First-principles data

compound, space group, method, plasma energy ħω_p [eV], √⟨v_F²⟩ [×10⁵ m/s], λ × ρ0 [×10⁻¹⁶ Ω m²], minimum plasma energy ħω_p [eV], maximum plasma frequency [eV], resistivity × MFP along the best axis [×10⁻¹⁶ Ω m²]
Y₆Au₂N, P2₁/c, r²SCAN, 1.77, 2.04, 34.1, 1.57, 1.98, 26.2